First-principles data

gaseous Ga2(C2H4S2)2(Me)2 in the saturated vapor over solid Ga2(C2H4S2)2(Me)2 (C2H4S2 has SMILES [S-]CC[S-]), molecular crystal, SG P-1, 1 f.u./primitive cell by r2SCAN-D4//rev-vdW-DF2 (remark: the same calculation in rev-vdW-DF2 missed its lab check on differences between like compounds; melting and decomposition are ignored; this method overstates metal-organics' vapor pressures, on average over tenfold; a free molecule has an imaginary mode) → mole fraction (at the temperature where the vapor pressure is 1 Torr) 0.94
cubic Al in No. 225, N interstitial, p(N2) = 1 bar, compound formation neglected by r2SCAN+rVV10 on rescaled r2SCAN geometries (remark: the same calculation in r2SCAN missed its lab check on heats of solution; beyond the dilute limit, so only a formal value) → log10 of the solubility in N atoms per host atom (100 °C) 8.0, log10 of the solubility in N atoms per host atom (400 °C) 2.5, log10 of the solubility in N atoms per host atom (800 °C) 0.0
initially bare anatase TiO2(101), after adsorbing 0.9 HF per nm², 1.16 nm² cell by r2SCAN+rVV10 → shift of the vacuum level from the unmodified surface (against the potential deep in the slab) 0.10 eV
CH3CHCH(a) → CH3CCH(a) + H(a) on CoSi2(110)-Co/Si by harmonic transition-state theory on RPBE//rev-vdW-DF2 → log10 of the forward rate constant in s⁻¹ (200 °C) 4.7, log10 of the forward rate constant in s⁻¹ (300 °C) 6.1, log10 of the forward rate constant in s⁻¹ (400 °C) 7.0, log10 of the backward rate constant in s⁻¹ (300 °C, per site at unit coverages) 7.8
TS2 for H3PO4-assisted Si–O hydrolysis of Si(OH)F2-OSiH3 (SiO2 cluster model) in water, 3 further explicit waters, etchant at 1 mol/L, associative path; at this point: H transfer by B3LYP-D4/C-PCM → Si-O distance (bond to the leaving group) 1.655 Å, magnitude of the imaginary frequency 368 cm-1
amorphous Si3N4 surface terminated with 4.3 NH2 and 4.3 NH per nm², etch step (*N)3Si(NH2) + HF(g) → (*N)3SiF + NH3(g) (HF replacing NH2, with a neighbouring group of the surface as the proton's relay), reacting Si initially has N nearest neighbors at 1.73, 1.73, 1.79 and 1.79 Å and loses its bond to the one at 1.73 Å, 1.16 nm² cell by HSE06-D3(BJ)//r2SCAN+rVV10 (remark: one patch of a glass that a learned potential made; one site of one small amorphous model; the surface is metastable, as it has a lower form) → theoretical gap of the thin slab with its surface states (before the step) 4.34 eV, highest occupied level of the slab (before the step, relative to vacuum) -5.17 eV, lowest unoccupied level of the slab (before the step, relative to vacuum) -0.83 eV
cubic Lu3TlC (lutetium thallium carbide) in No. 221, r2SCAN-optimized geometry by r2SCAN + Boltzmann transport with a constant mean free path (remark: this method missed its lab check; its Fermi surface is small, so slight doping could change this greatly) → ordinary weak-field Hall coefficient at 295 K (negative if electron-like) -170 ×10⁻¹⁰ m³/C
CO adsorbed on O-precovered Ru(0001) with 13.8 O atoms per nm², A = 1.02 nm² by rev-vdW-DF2 → net Bader charge on the adsorbate -0.25 e, work function change on adsorption 0.14 eV, highest harmonic wavenumber of the adsorbate 1824 cm-1
O-vacancy defect in a-In-Ga-Zn-O of metal composition In:Ga:Zn = 1:4:1 (atomic), sample average by r2SCAN + transition-state theory (remark: a learned potential made the glass; not checked against measurements) → activation energy of the defect's diffusivity (charge +2, 100 to 400 °C) 1.37 eV
the reaction Ta(NH)F2* + H* → Ta(NH)F* + HF* on N-terminated ε-TaN(10-11) by harmonic transition-state theory on rev-vdW-DF2 (remark: this method missed its lab check on barriers; freeing the products takes more than this barrier; only an estimate, as no saddle converged; a reactant or product has no intact minimum) → log10 of the forward rate constant in s⁻¹ (200 °C, per site at unit coverages) -17.5, log10 of the forward rate constant in s⁻¹ (300 °C, per site at unit coverages) -12.0, log10 of the forward rate constant in s⁻¹ (400 °C, per site at unit coverages) -8.1
isolated system of one neutral cobalt atom and one neutral antimony atom, lowest electronic state found, unrestricted calculation by scalar-relativistic r2SCAN → expectation value of S² (1.3 Å apart) 2.17, expectation value of S² (1.4 Å apart) 2.01, expectation value of S² (1.5 Å apart) 0.00, expectation value of S² (1.6 Å apart) 2.09, expectation value of S² (1.8 Å apart) 2.24, expectation value of S² (2 Å apart) 2.50
otherwise H-covered Si(001)-2×1, band of the Ge-Si stretch of SiH3 bonded to Ge (mixed with the motion of the slab's own bonds; one mode per cell) at the reacting site after the step Si2H6(g) → SiH3* + SiH3* (at the two atoms of one dimer (bare Si and bare Ge)), 2.4 nm² cell by PBEsol (remark: the product may have lower forms) → mean length of the stretching bonds 2.375 Å